First-principles data

When Cu4Mg2SiGeSe7S (Pm) is calculated with LDA (remark: doubtful: it includes the strain energy of another functional's geometry), the E_mix (ref. Cu4Mg2SiGeS8 and Cu4Mg2SiGeSe8, both Amm2) is -0.308 meV/atom.